Computed values

We ran PBE on the rock-salt NaCl(110) surface [Fm3̄m] (4.0 Å film) and found that its surface formation energy is 0.27 J/m2. When NaCl (Fm-3m) is measured, the surface energy is 0.3 J/m² (single crystal).

When the tetragonal dizirconium silicide(101) surface [I4/mcm] (6.2 Å film) is calculated with PBE (remark: doubtful: it includes the strain energy of another functional's geometry), the surface formation energy is 1.96 J/m2.

When I substituting for Se (next to 3 Ta) in TaWSe4 [P-6m2] (1 in 16) is calculated with LDA, the density of electronic states g(E) within roughly 0.4 eV on either side of the Fermi level is 0.267 states/eV per atom.

When Ga2AlAs2Sb [Imm2] is calculated with PBE (remark: doubtful: the gap is so narrow that the bands may be inverted), the electron effective mass is 0.02 m0.

When orthorhombic Cu₂ZnO₄ [Fddd] is calculated with PBE, the lattice parameter a is 7.749 angstrom, the unit-cell edge length b is 7.754 angstrom and the c is 10.88 angstrom.

When the PtCoO₂ delafossite(112̄0) surface (8.4 Å film) is calculated with LDA, the magnetic moment per atom is 0.14 Bohr magnetons per atom.

When the (100) surface of Cd2ZnS2Se [Imm2] (8.1 Å film) is calculated with HSE06, the electron affinity χ is 3.73 eV.

When 2H-tungsten disulphide [P6₃/mmc] is calculated with HSE06@PBE, the calculated band gap E_g is 1.47 eV. In the lab, it shows a band gap of 1.35 eV (indirect).

We ran PET-OMAD-S (machine-learned potential) on Nb substituting for V in VCoSi [I-4m2] (under -1% of biaxial strain in the (001) plane (on the ordered crystal's own axes), 1 in 8) and found that its energy of substitution is 0.01 eV.

We ran r²SCAN on the trigonal lutetium trifluoride(112̄0) surface [P3̄m1] (7.7 Å film) and found that its surface formation energy is 0.58 J/m2.

We ran r²SCAN on neutral Liᵢ in monoclinic ordered MgS₀.₂₅Se₀.₅Te₀.₂₅ [Cm] (32-atom cell) and found that its maximum host-atom displacement is 0.184 angstrom.

When Ti substituting for Mo in CrMoN2 [P63/mmc] (25% Ti) is calculated with LAK, the density of electronic states g(E) within roughly 0.4 eV on either side of the Fermi level is 0.647 states/eV per atom.

We ran PBE on the tetragonal strontium hafnate(100) surface (8.6 Å film) and found that its calculated band gap E_g is 3.86 eV. When bulk SrHfO3 (cubic perovskite, Pm-3m) is measured, the band gap is 6.1 eV.

When neutral V_In (site 5 of 5) in trigonal In₅AlAs₆ [P3m1] (36-atom cell, from the pure elements) is calculated with r²SCAN (remark: doubtful), the ΔE_f is 3.76 eV.

When Al_Sn (next to 6 Se) in a sheet of ordered SnSe₁.₅S₀.₅ (1 in 12) is calculated with PBE, the lattice parameter a is 7.586 angstrom, the geometric thickness (center to center of the outermost atoms) is 3.243 angstrom, the avg. dopant–NN distance (6 neighbors) is 2.609 angstrom and the relative change in area per atom is -1.697 %.

We ran PBE on 2H-silicon carbide [P6₃mc] and found that its calculated maximum gap around the Fermi energy is 2.301 eV and its calculated electronic gap between occupied and empty levels is 2.301 eV. Experimentally, SiC (P63mc) has a band gap of 3.33 eV (2H).